Computed values

According to DFT-PBE, Rb3K3Au2O2 in P-4m2 (uniaxial [110] strain of -2.4%) has an energy relative to the unstrained cell of 1.529 meV/atom and a uniaxial stress, positive in tension of -0.580 GPa.

According to CHGNet 0.3.0 (machine-learned potential), hawleyite (cadmium sulfide) ((001) plane strained biaxially by +2%) has an energy relative to the unstrained cell of 1.663 meV/atom and a mean in-plane stress, positive in tension of 0.624 GPa.

According to DFT (LDA), Zr2GeSiO8 in I-4 (-3% strain along [100], no Poisson relaxation) (remark: doubtful) has an energy relative to the unstrained cell of 13.31 meV/atom.

According to DFT-PBE, MgHfTa2O8 in C2 (uniaxial [001] strain of +1%) has an energy relative to the unstrained cell of 1.062 meV/atom and a uniaxial stress, positive in tension of 3.132 GPa.

At the r²SCAN+D3(BJ) level, TiZrS4 in P-3m1 ((0001) plane strained biaxially by -2.4%) shows an energy relative to the unstrained cell of 14.37 meV/atom and a mean in-plane stress, positive in tension of -4.595 GPa.

At the GFN1-xTB (tight binding) level, Ti2CN in R-3m (uniaxial [1-100] strain of +2.4%) shows an energy relative to the unstrained cell of 5.477 meV/atom and a uniaxial stress, positive in tension of 7.252 GPa.

According to DFT-PBE, wurtzite indium antimonide in P63mc (+3.6% strain along [11-20], no Poisson relaxation) has an energy relative to the unstrained cell of 8.729 meV/atom and a uniaxial stress, positive in tension of 2.089 GPa.

At the PET-MAD-S 1.6 (machine-learned potential) level, octalithium plumbate in R-3 (under +6.75% shear between [1-100] and [0001]) shows an energy relative to the unstrained cell of 7.837 meV/atom and a shear stress of 4.143 GPa.

At the SevenNet-0 (machine-learned potential) level, Ti2GeSi3 in C2 (under +2.25% shear between [100] and [010]) shows an energy relative to the unstrained cell of 1.204 meV/atom and a shear stress of 1.169 GPa.

At the PET-OMat-S (machine-learned potential) level, V3C2F in P-4m2 ((001) plane strained biaxially by -1.2%) shows an energy relative to the unstrained cell of 3.414 meV/atom and a mean in-plane stress, positive in tension of -4.261 GPa.

According to PET-MAD-S 1.6 (machine-learned potential), Cs2LiScCl6 in R-3m (+3.6% biaxial strain in the (10-10) plane, other dimensions held) has an energy relative to the unstrained cell of 9.600 meV/atom and a mean in-plane stress, positive in tension of 1.375 GPa.

At the Stillinger-Weber (force field) level, Cd2HgZnS4 in P3m1 ((0001) plane strained biaxially by -1.6%) shows an energy relative to the unstrained cell of 5.420 meV/atom and a mean in-plane stress, positive in tension of -2.341 GPa.

According to EAM (force field), W6PtAl in Pm-3 (+1.5% biaxial strain parallel to (001), zero out-of-plane strain) has an energy relative to the unstrained cell of 15.97 meV/atom and a mean in-plane stress, positive in tension of 10.06 GPa.

At the PET-MAD-S 1.6 (machine-learned potential) level, YScN2 in P3m1 (+3% uniaxial strain along [0001]) shows an energy relative to the unstrained cell of 12.19 meV/atom and a uniaxial stress, positive in tension of 10.03 GPa.

According to PBE+D4, gallium antimonide (-4.5% biaxial strain parallel to (111), zero out-of-plane strain) has an energy relative to the unstrained cell of 53.82 meV/atom and a mean in-plane stress, positive in tension of -7.327 GPa.

According to PET-OMAD-S+D3(BJ) (machine-learned potential), ZrPtS4 in P2/m (uniaxial [010] strain of -2%) has an energy relative to the unstrained cell of 3.089 meV/atom and a uniaxial stress, positive in tension of -2.783 GPa.